Calculated properties

Formula, System, Functional, Remark, ε_vert(+1 → 0) − E_VBM(monolayer WSe₂) [eV], Relaxation energy after the vertical transition from charge +1 to 0 [eV], ε_vert(0 → +1) − E_VBM(monolayer WSe₂) [eV], Relaxation energy after the vertical transition from charge 0 to +1 [eV], "Mass-weighted atomic displacement on charge capture or emission, ΔQ (+1/0) [amu^½ Å]"
W vacancy near the interface of amorphous HfO₂ on monolayer WSe₂, "z = 3.2 Å into the ML WSe₂ from interface 2, site with 6 Se nearest neighbours", HSE06+D3(BJ), one site in one model; one charge is only metastable; this method missed its lab check, 0.14, 0.22, -0.42, 0.34, 4.2